Calculated properties

| formula | symmetry | functional | volume [Å^3/atom] |
|---|---|---|---|
| BiRuS | P21/c | r2SCAN | 19.7 |